Computed values

At the r2SCAN+rVV10//rev-vdW-DF2 level, SiH3SiH2SiH2(ads) → SiH2SiH2(ads) + SiH3(ads) on δ-Ni2Si(100) with Ni termination, axes b < a < c (remark: not checked against measurements; an adsorbate has partly split) shows a reaction energy (each species adsorbed separately) of -0.84 eV. At the GGA-PBEsol level, B diffusion along the Σ3 (111)[1-10] symmetric tilt grain boundary in bcc W (remark: the same calculation in r2SCAN missed its lab check) shows an energy of the substitutional B above the most stable state of B there of 1.38 eV and an energy of the interstitial B above the most stable state of B there of 0.00 eV.